Crystal	Method	Remark	Result
amorphous Si61Al24Y15 oxide	r2SCAN with HSE06's shift	a learned potential made the glass	calculated Tauc gap 6.53 eV; refractive index at 633 nm 1.591
amorphous Hf35Zr29Al20Si16 oxynitride with 40% N	r2SCAN+rVV10	a learned potential made the glass	density 6.457 g/cm³; Young's modulus 152 GPa; mean coordination of the cations 5.40; mean bond length 2.043 Å; formation energy -2.65 eV/atom